First-principles data

Formula  Space group  Theory  Result
W(PO4)F  C2/c  r2SCAN+U  hole mass (at 7° from the normal to the ab plane) 7.9 m_e; hole mass (along b) 8.4 m_e; hole mass (at 7° from a) 26 m_e
Y2Cu4InGe3  P-4m2  r2SCAN meta-GGA  resistivity times mean free path along worst axis 26.5 ×10⁻¹⁶ Ω m²
AgHg2AlTe4  #121  HSE06 hybrid DFT  theoretical least direct gap 0.97 eV; theoretical band gap with spin-orbit coupling 0.70 eV; theoretical least direct gap with spin-orbit coupling 0.70 eV
ScZr3C2S2  #156  r2SCAN meta-GGA  mean Bader charge (Sc) 1.70 e; mean Bader charge (Zr) 1.85 e; mean Bader charge (C) -2.21 e; mean Bader charge (S) -1.41 e
Cs2KCrH6  #225  HSE06 hybrid DFT  theoretical band gap 4.82 eV
Li2ScNpTe4  #10  r2SCAN+rVV10  sizes of spin moments (with spin-orbit coupling, Np) 3.65 μB; net spin moment (with spin-orbit coupling) 3.88 μB per formula unit
PdCu6Zn2  Immm  r2SCAN meta-GGA  states at the Fermi level per eV per atom of its element (Pd 4d) 0.30; states at the Fermi level per eV per atom of its element (Cu 3d) 0.10; states at the Fermi level per eV per atom of its element (Zn 3d) 0.007
Rb2KPa3S8  #160  r2SCAN+rVV10  magnetisation 0.051 T; spin polarisation at Fermi level 100 %